Computed values

crystal	case	method	r(Cl–Ti) for the newly formed bond, product [Å]
anatase TiO2(101) fluorinated to 10.3 F per nm²	ligand transfer F* + SiCl4 → Cl* + SiFCl3, which hands Cl to a top Ti atom (originally bonded to 4 O and 2 F), 1.16 nm² cell	r2SCAN+rVV10	2.19